DFT results

According to HSE06, Se2SrTe [P1] has a calculated band gap of 0.91 eV. Experimentally, Ca3N2 (Ia-3) has a band gap of 1.55 eV (α, anti-bixbyite). According to HSE06, anti-bixbyite tricalcium dinitride has a calculated band gap of 2.05 eV. According to r2SCAN, Ti3Cr2Si3 [P63/mcm] has a calculated band gap of 0.00 eV. At the HSE06 level, Ge2Ni3S2 [R-3m] shows a calculated band gap of 0.00 eV.